Computed values

DFT-r2SCAN run on Ti4Si2CN in P-3m1, Al substituting for Si, 1 in 8 finished: cell parameter a = 3.009 Å, lattice parameter c = 12.90 Å, average distance from the dopant site to its 12 nearest neighbors = 2.868 Å, volume change per atom = 0.749 %
DFT-PBEsol run on CsKTeCl4I2 in I-4m2, tetragonal finished: atomic volume = 34.8 A^3/atom
LAK run on AgAuInBSe4 in I-4, tetragonal (remark: doubtful: it includes the strain energy of another functional's geometry) finished: enthalpy of mixing ΔH_mix from the I-4 end members Ag2InBSe4 and Au2InBSe4 = -2.156 meV/atom
DFT-HSE06 run on barium iron hydride BaFe2H6, (10-11) thin film, about 9 Å thick, orientation given in the ordered crystal's axes, with fluorine in place of the outermost hydrogen finished: WF = 4.13 eV
DFT-HSE06 run on MgZrPtPd intermetallic in F-43m, cubic, (1 1 0) slab, thickness t = 13.7 Å finished: WF = 3.91 eV
DFT-r2SCAN run on Mg6ZnAl intermetallic in C2/m, monoclinic, Li_Zn defect, 1 of 4 replaced finished: cell parameter a = 6.168 Å, length of lattice vector b = 6.156 Å, lattice parameter c = 9.140 Å, average distance from the dopant site to its 12 nearest neighbors = 3.000 Å, volume change per atom = 0.900 %
DFT-HSE06 run on yttrium gallium aluminum nitride YGa3Al2N6 in P2, monoclinic finished: computed band-gap energy = 3.33 eV
HISS run on Au2AgIn2 intermetallic in Pmmn, orthorhombic, neutral V_In defect (10-fold site), supercell size: 30 atoms finished: N(E) within ~0.4 eV of E_F = 0.285 states/eV per atom